tetragonal CuAl₂ (I4/mcm), bound I–vacancy pair, with the vacancy on the Al site, by r2SCAN+rVV10 on rescaled r2SCAN geometries (remark: not checked against measurements; the small cell strains the interstitial, raising its energy) → log10 of the vacancy concentration per host atom required to trap 50% of the I at 100 °C -44.6, log10 of the vacancy concentration per host atom required to trap 50% of the I at 400 °C -24.6, log10 of the vacancy concentration per host atom required to trap 50% of the I at 800 °C -15.4
cubic Al₃Sc (Pm-3m), bound I–vacancy pair, with the vacancy on the Al site, by r2SCAN+rVV10 on rescaled r2SCAN geometries (remark: not checked against measurements; the small cell strains the interstitial, raising its energy) → log10 of the vacancy concentration per host atom required to trap 50% of the I at 100 °C -55.3, log10 of the vacancy concentration per host atom required to trap 50% of the I at 400 °C -30.6, log10 of the vacancy concentration per host atom required to trap 50% of the I at 800 °C -19.2
cubic Rh (Fm-3m), I at a vacancy trap site by r2SCAN (remark: not checked against measurements; the small cell strains the interstitial, raising its energy) → log10 of the vacancy concentration per host atom required to trap 50% of the I at 100 °C -104.8, log10 of the vacancy concentration per host atom required to trap 50% of the I at 400 °C -58.0, log10 of the vacancy concentration per host atom required to trap 50% of the I at 800 °C -36.3